orthorhombic Ti3Ge(001) surface in Cmcm, 9.1 Å film by DFT (LDA) -> vacuum work function 4.39 eV
CaAg2Zn2 in I4/mmm, (100) surface, 4.1 Å film by hybrid DFT (HSE06) -> vacuum work function 3.64 eV
tetragonal YZr4N4(001) surface in I4/m, 6.8 Å film by hybrid DFT (HSE06) -> vacuum work function 2.20 eV
tetragonal InAu2Sb(110) surface in P4/mmm, 5.6 Å film by DFT-PBEsol -> vacuum work function 4.41 eV
Sc4PdZnGa2, (11-20) film, about 9 Å thick ({110} on the underlying cubic axes), with In for the outermost Ga by DFT-PBEsol -> vacuum work function 3.82 eV
tetragonal La4InTe3(100) surface in I4/mmm, 6.4 Å film by hybrid DFT (HSE06) -> vacuum work function 3.19 eV
tetragonal YIrPtSi2(100) surface in P4/nmm, 10.2 Å film by DFT (r2SCAN) -> vacuum work function 4.44 eV
Zr3Pt3ZnAl2 in Amm2, (010) surface, 18.3 Å film by DFT-PBEsol -> vacuum work function 4.05 eV
rhombohedral BaAuZnIn(11-20) surface in R3m, 9.1 Å film by optPBE-vdW -> vacuum work function 3.28 eV
orthorhombic ScPtGa(010) surface in Pnma, 6.5 Å film by r²SCAN+SOC -> vacuum work function 4.33 eV
CoIn2, film, in (101) orientation,, about 8 Å thick, with Ni for the outermost Co by DFT-PBEsol -> vacuum work function 4.46 eV
orthorhombic Ti3MoRh(001) surface in Cmcm, 8.8 Å film by vdW-DF-C09 -> vacuum work function 4.09 eV